Simulation summary

With DFT-r2SCAN, we obtain for S-for-Si substitution at the (114)[1-10] symmetric tilt grain boundary in MoSi2 with the C11b structure (substitutional at a Si site 0.7 Å from the GB plane, one solute per 0.81 nm²) (remark: not checked against measurements) a segregation energy from a substitutional site in bulk MoSi2 (negative if bound) of -0.69 eV.